Simulation summary

monoclinic ZrO2, magnesium-magnesium pair (MgZr–MgZr), charge state -2; r2SCAN meta-GGA (remark: such values missed their lab check, which had only other elements); initial-state ΔBE(Zr 3d) vs. defect-free crystal (single atom at r = 4.0 Å from defect center): -0.44 eV; initial-state ΔBE(Zr 3d) vs. defect-free crystal (single atom at r = 4.4 Å from defect center): -0.38 eV